At the HSE06 level, Ce on Zr's site in ZrO2 (Pca21) shows a distance between Ce and its nearest neighbor O in the +2 charge state of 2.10 Å, a magnitude of the Ce displacement from its lattice site for defect charge +2 of 0.17 Å, a distance between Ce and its nearest neighbor O in the 0 charge state of 2.11 Å, a magnitude of the Ce displacement from its lattice site for defect charge 0 of 0.09 Å, a distance between Ce and its nearest neighbor O in the -1 charge state of 2.22 Å and a magnitude of the Ce displacement from its lattice site for defect charge -1 of 0.12 Å.
At the r2SCAN+rVV10 level, polar o-HfO2 with 3.12% of the cations replaced by Mg and 1.56% of the O sites left vacant as compensation ((111)-oriented film at -2% biaxial strain, single Hf31MgO63 special quasirandom structure) shows an effective coordination number around Mg of 5.6, a mean interatomic distance from Mg to its bonded neighbors of 2.081 Å, an effective coordination number around Hf of 6.7, a mean interatomic distance from Hf to its bonded neighbors of 2.115 Å, an effective coordination number around O of 3.4 and a mean interatomic distance from O to its bonded neighbors of 2.113 Å.